Calculated properties

ion-pair production in the gas phase (e + HNCO → HNC⁺ + O⁻ + e), parent molecule: isocyanic acid
functional: PBE0-D3(BJ)//ωB97X-D3(BJ)
remark: not checked against measurements
thermochemical threshold Eth(0 K): 16.61 eV

unsupported (100) thin film of brookite-phase TiO₂ with 6 cation layers, top and bottom surfaces each with 1 H₂O added per 28 Å², Miller indices of the 9.2 × 5.4 × 5.1 Å cell
functional: one-shot HSE06 on r2SCAN+rVV10 orbitals and geometries
remark: the same calculation in r2SCAN+rVV10 missed its lab check
specific surface energy (mean of both faces, relative to the crystal and free H2O at 0 K): 0.33 J m⁻²
adsorption energy per H₂O relative to the bare film (negative if favorable): -1.125 eV

C [Fd-3m], under a constant hydrostatic pressure of 8 GPa, in shear on (111) along [11-2], other stresses relaxed, stress and strain counted from the hydrostatic state
functional: r2SCAN
shear-induced dilatation at 34.1% shear strain: 2.3 %

Nb(CH₃)₃Cl₂* dissociation to Nb(CH₃)₂Cl₂* + CH₃* on NbSi₂(101̄2)-Si
functional: harmonic transition-state theory on optB88-vdW//rev-vdW-DF2
remark: the same calculation in rev-vdW-DF2 missed its lab check on barriers; the surface itself rearranges
log10 of the reverse reaction rate per site in s⁻¹ at unit coverages and 300 °C: -2.6

adsorbate-free Mo(110) paired with AlN(0001) bearing one NH₂ or NH₃ on each surface Al atom in a 3:1 ratio, initial uptake of MoCl5 after the inhibitor pyridine (100 Pa; a full layer wherever it stays), p_precursor = 10 Pa
functional: transition-state theory on r2SCAN+rVV10 (no better than guessing on published processes)
remark: this method missed its lab check on sticking probabilities; first steps on ideal surfaces, not a film's selectivity; the limits are for a further step that takes 1 s or no time; this approach missed its lab check on selectivity; uptake on AlN may be too low; uptake on Mo(110) may be too high
lower bound on the base-10 logarithm of the uptake rate on Mo(110) relative to AlN at 550 °C: -0.9
orders of magnitude by which uptake on Mo(110) is faster than on AlN at 550 °C, upper limit: 3.8

the aqueous cleavage of the Si-C bond of Si(OH)2F-CH2SiH3 (a cluster model of SiC or SiCO) by acid hydrolysis with H3O⁺, 3 further explicit waters, etchant at 1 mol/L, direct path with no adduct
functional: r2SCAN-D4/SMD//B3LYP-D4
remark: this method missed its lab check; probably too high, as the hydronium must stay beside the bond
relative Gibbs energy of the pre-reactive complex (25 °C, separated reactants as zero): 25.7 kJ/mol
Gibbs free energy change from the isolated reactants to the first transition state, which involves hydrogen transfer, at 25 °C: 155.4 kJ/mol
G(intermediate) − G(separated reactants) with the bond still intact at 25 °C: 149.6 kJ/mol
ΔG(separated reactants → product complex) at 25 °C: -39.4 kJ/mol

isolated neutral Al–Ar atom pair, head-on impact, CM-frame energies, lowest electronic state obtained
functional: scalar-relativistic ωB97M-V
remark: not checked against measurements
closest-approach distance at 1 eV: 2.234 Å
closest-approach distance at 3 eV: 1.877 Å
closest-approach distance at 10 eV: 1.529 Å
closest-approach distance at 30 eV: 1.244 Å
closest-approach distance at 100 eV: 0.920 Å
closest-approach distance at 300 eV: 0.636 Å

hydrogenated amorphous silicon carbide (SiC:H) with 42% H (modelled as Si40C44H60), reaction Si-Si + HF → Si-F + H-Si of one molecule with one Si-Si bond, at one 2.47 Å bond picked for a low transition state, with the attacked Si bonded to 3 C and 1 Si, and the leaving Si to 3 C and 1 Si at angles of 101°, 110° and 119° to the bond
functional: r2SCAN on r2SCAN+rVV10 geometries
remark: the same calculation in r2SCAN+rVV10 missed its lab check on reaction energies; the glass is a bond-switching model
reaction energy relative to the gas-phase molecule and the pristine glass (negative = exothermic): -0.99 eV

bcc W(110)/H (7 atoms/nm²)/bcc W(110) interface, bottom-up layer sequence, 0° between close-packed rows
functional: PBEsol
remark: the same calculation in r2SCAN missed its lab check; an idealized interface
W_sep at the weakest cut: 6.00 J m⁻²

In dangling bond with two P and one O back bonds near the interface between Al₂O₃ and In-terminated InP(001), 0.5 Å into the InP from interface 1, the upper cation-terminated (001) face of InP against Al2O3, total charge +1, reaction: In-H + H on an anion → bare In + H2
functional: HSE06
remark: one path at one site in one model; an end point may not be fully relaxed; not checked against measurements
initial-state energy relative to an isolated neutral dangling bond, gas-phase H₂ and a hole at the valence-band maximum of InP: -1.74 eV
relative energy of the final state (zero = isolated neutral dangling bond + H₂ gas + hole at EV of InP): -1.48 eV

monoclinic (P21/c) HfO2 with Sc on 6.25% of the cation sites and compensating vacancies on 1.56% of the O sites, clamped to the polar phase's (001) plane at -1% biaxial strain, in its own lowest orientation, one quasi-random Hf30Sc2O63 cell
functional: r2SCAN+rVV10
remark: not checked against measurements
εr^S (static, mean): 16.6
ε⊥ at constant strain (long axis ∥ film normal, twofold axis in the film plane): 14.5
orientationally averaged ε∞: 4.57
lowest principal static dielectric constant at constant strain: 14.1
middle eigenvalue of the static dielectric tensor at fixed strain: 17.6
highest principal static k value at fixed strain: 18.2

amorphous multicomponent oxide with In, Ga and Zn cations in a mole ratio of 5:1:6, Ga atom (with a share of the trapped electrons; neighbours O at 1.85, 1.87 and 1.93 Å; nearest metal In at 2.70 Å; 1.64 Å from the defect) at an O vacancy (charge 0; the missing O was bonded to 2 In, 1 Ga and 1 Zn; nearest metals Ga at 1.6 Å, In at 1.8 Å, Zn at 2.3 Å, In at 2.7 Å and In at 3.5 Å)
functional: r2SCAN
remark: such values missed their lab check; a learned potential made the glass; the sign means little, as η is near 1
quadrupole interaction constant C_Q of the ⁷¹Ga nucleus: 14.5 MHz
ηQ: 0.88

β-Si₃N₄(0001) with surface group densities of 6.0 nm⁻² for NH₂ and 6.0 nm⁻² for NH, etch step (*N)2(*NH)Ti(NH2) + HF(g) + H2O(g) → (*N)2(*NH)TiF + H2O(g) + NH3(g) (HF replacing NH2, with H2O as the proton's relay; Ti in place of the reacting Si atom), simulation cell of 1.50 nm²
functional: RPBE//r2SCAN+rVV10
remark: r2SCAN+rVV10 missed its lab check on barriers
Ea (from the adsorbed state): -0.03 eV
saddle-point energy relative to the separated-reactant asymptote: -0.76 eV
backward barrier from a reaction intermediate: 0.55 eV
overall activation barrier including desorption (largest uphill energy difference from any state to a later one): 0.20 eV

Σ3 (112) symmetric tilt grain boundary about the [11̄0] axis in CsCl-type RuAl, with Cu substituting for Al, GB solute coverage = 1.15 atoms nm⁻²
functional: LAK + Landauer transport
remark: the same calculation in r2SCAN missed its lab check on pure metals' clean boundaries; a lower, rearranged form isn't counted; may not be converged
increase in resistance-area product over the clean boundary: 0.080 fΩ m²
area-normalized resistance: 0.777 fΩ m²
average reflection probability R: 51.4 %
Landauer conductance divided by cross-sectional area: 0.6621 ×10¹⁵ S/m²

amorphous multicomponent oxide with In, Ga and Zn cations in a mole ratio of 2:1:2, Zn atom (bonded to 3 O; to 4 O without the defect; 3.84 Å from the defect) at interstitial H (charge -1; as a hydroxyl; nearest metals Zn at 2.5 Å, In at 2.7 Å, Ga at 2.7 Å, Ga at 2.9 Å and Ga at 3.0 Å)
functional: HSE06 on r2SCAN geometries
remark: such values missed their lab check; a learned potential made the glass; it may ionize in a larger cell; metals trap two of the electrons, and in HSE06 such forms are almost never as stable as charge +1; includes a lasting rearrangement of the glass; the sign means little, as η is near 1
C_Q (e²qQ/h) of ⁶⁷Zn: 17.7 MHz

bixbyite In₂O₃ [Ia3̄], O self-interstitial, charge +1, C1 symmetry, local vibrational mode: the only one, mainly a stretch of O-O
functional: r2SCAN
remark: its lab check passed, but had no case like this
ν_harm(¹⁸O) − ν_harm(¹⁶O) for isotopic substitution of the defect O: -29.4 cm⁻¹
change in harmonic vibrational wavenumber when one ¹⁶O located 1.36 Å from the defect's oxygen is replaced by ¹⁸O: -28.8 cm⁻¹

isolated neutral Na–Sb atom pair, lowest unrestricted SCF solution located
functional: scalar-relativistic r2SCAN
⟨S²⟩ value at R = 0.5 Å: 0.00
⟨S²⟩ value at R = 0.6 Å: 0.00
⟨S²⟩ value at R = 0.7 Å: 0.00
⟨S²⟩ value at R = 0.8 Å: 0.00
⟨S²⟩ value at R = 0.9 Å: 0.00
⟨S²⟩ value at R = 1 Å: 0.00

monoclinic HfO2 [P21/c], As on O's site, charge +2, spin 1/2, on the O site with 3 Hf at a mean 2.08 Å, about C1 symmetry, nucleus: Hf with 6 O at 2.04 to 2.19 Å and 1 As at 2.56 Å, 2.56 Å from the atom with the most spin
functional: DD-PBE0 on HSE06 geometries
remark: this charge is never the stable one; the isotropic part lacks core polarization
isotropic hyperfine coupling constant of ¹⁷⁷Hf: 17.7 MHz
b(¹⁷⁷Hf) in A∥ = a + 2b: 5.11 MHz

a (110) superlattice of rock-salt MgO and BeO, 7 and 1 cation planes in turn, stress-free, space group Pm, pseudocubic axes a ≤ b
functional: PBEsol
remark: not checked against measurements
mean polar off-centring of magnesium along the a axis: 0.013 Å
mean Mg polar displacement along the b axis: 0.013 Å
site-averaged Mg polar displacement δc: 0.056 Å
polarization estimated from nominal ionic charges: 25.8 μC/cm2

gas-phase reaction TiI4 + SiH4 → TiHI3 + SiH3I
functional: transition-state theory on ωB97M(2)//PBE0-D3(BJ)
remark: not checked against measurements; the saddle lies below the separated products
decadic logarithm of the rate per molecule (s⁻¹) at T = 200 °C with 100 Pa of the co-reactant: -10.6
decadic logarithm of the rate per molecule (s⁻¹) at T = 300 °C with 100 Pa of the co-reactant: -8.2
decadic logarithm of the rate per molecule (s⁻¹) at T = 400 °C with 100 Pa of the co-reactant: -6.6

amorphous In-Ga oxide (In:Ga = 1:2), Ga atom (neighbours O at 1.82, 1.82 and 1.86 Å; nearest metal In at 2.82 Å; 1.54 Å from the defect) at an O vacancy (charge +1; the missing O was bonded to 1 In and 2 Ga; nearest metals Ga at 1.5 Å, Ga at 2.1 Å, In at 2.2 Å, Ga at 3.4 Å and Ga at 3.4 Å)
functional: LAK on r2SCAN geometries
remark: a learned potential made the glass; this form is never the stable one in HSE06
s-projected atomic spin population (PAW sphere): 0.043 electrons
atomic p spin population (PAW sphere): 0.083 electrons
atomic d spin population ρd within the PAW radius: 0.014 electrons

gaseous InMe, name: methylindium
functional: PBE0-D3(BJ)//ωB97X-D3(BJ)
remark: not checked against measurements; more diffuse functions might bind the anion more
electron affinity (adiabatic): 0.22 eV
anion VDE: 0.20 eV

gas-phase reaction Ru(PhEt)(chd) → Ru(PhEt) + chd, PhEt: ethylbenzene, chd: 1,3-cyclohexadiene
functional: r2SCAN+rVV10//PBE0-D3(BJ)
remark: not checked against measurements
reaction enthalpy at 298 K: 369.9 kJ/mol

In_5/ZrN(100) (clean surface), most stable of the structures adsorbed flat
functional: r2SCAN+rVV10
r_min(In-In) within the cluster: 3.23 Å
shortest distance to a surface N atom: 2.39 Å
net Bader charge of the cluster: -0.84 e
sum of the Hirshfeld spin moments of the cluster atoms: 0.0 μB
adhesion energy of the cluster to the support, without cluster relaxation energy (positive = attractive): 8.41 eV

bare CoSi2(111), ending in a Si-Co-Si trilayer, Si atom (in C8H21N2Si; bonded to H and 2 N, and to Co of the surface) of reacted SiH2(NHtBu)2 (split into C8H21N2Si (on Co and Si) and H (on Co and Si)), coverage 0.91 per nm²
functional: r2SCAN+rVV10
remark: other products may be lower
d(Si–H): 1.48 Å
length of the shortest silicon–nitrogen bond: 1.71 Å
longest Si–N bond length: 1.89 Å
Si–Co bond length to the surface: 2.28 Å
vertical position with respect to the top non-H surface atom prior to adsorption: 1.8 Å

an interstitial O2 molecule in amorphous Ga-Zn oxide (Ga:Zn = 2:1), at a site beside a void where it rests at charge 0 as a triplet O2 molecule, with O bonded to Zn at 2.34 Å, and O bonded to no metal, Fermi level at the conduction band minimum, against O2 gas
functional: r2SCAN
remark: a learned potential made the glass; not checked against measurements, and a related check on crystals missed; without dispersion; one site in one model
ΔEf (charge -1): -0.12 eV
ΔEf (charge -2): -0.63 eV

AlBrCl₂* → AlCl₂* + Br* step on the Al-terminated γ-TiAl(110) slab
functional: rev-vdW-DF2
breaking Al-Br bond distance at the TS: 3.06 Å
ν‡ (magnitude of the imaginary frequency, fixed slab): 48 cm⁻¹
q_Bader(ads) at the TS: -1.46 e
ΔZPE‡ (forward): -0.01 eV

CCHCH₂CCCH₂CH₂CO* + O* → CCHCHCCCH₂CH₂CO* + OH* on Ru(0001)
functional: optB88-vdW//rev-vdW-DF2
remark: not checked against measurements
reaction energy for separately adsorbed reactants and products: 0.66 eV

H₃O⁺-mediated Ge–Si bond hydrolysis in Ge(SiH₃)(OH)₂–SiH₃ (SiGe cluster model) in aqueous solution, 3 more waters included explicitly, 1 mol dm⁻³ etchant, proceeds directly with no adduct
functional: ωB97M-V/SMD//B3LYP-D4
remark: this method missed its lab check; probably too high, as the hydronium must stay beside the bond
relative Gibbs energy of the pre-reactive complex (25 °C, separated reactants as zero): 20.4 kJ/mol
Gibbs free energy of the transition state (Ge–O formation, Ge–Si cleavage, 3 H transfers) relative to the separated reactants at 25 °C: 193.7 kJ/mol
ΔG(separated reactants → product complex) at 25 °C: -0.1 kJ/mol

antipolar orthorhombic (Pbca) Hf0.5Zr0.5O2 with Y on 6.25% of the cation sites and compensating vacancies on 1.56% of the O sites, clamped to the polar phase's (111) plane at +1% biaxial strain, in its own lowest orientation, one quasi-random Hf15Zr15Y2O63 cell
functional: r2SCAN+rVV10
average AIM (Bader) charge of Y: 2.24 e
average AIM (Bader) charge of Hf: 2.73 e
average AIM (Bader) charge of Zr: 2.69 e
average AIM (Bader) charge of O: -1.36 e

TeEt2 adsorbed on bare Cu(111), coverage 1.14 per nm², intact
functional: rev-vdW-DF2
d_min(Te_ads-Cu_surf): 2.59 Å

otherwise H-covered Si(001)-2×1, calculated in a cell of four dimers, reaction Cl* + H* → HCl(g) (recombinative desorption) at the two atoms of one dimer (Si-Cl and Si-H), 1.18 nm² cell
functional: RPBE//r2SCAN+rVV10
remark: r2SCAN+rVV10 missed its lab check on barriers; no saddle was found
E_act: 2.50 eV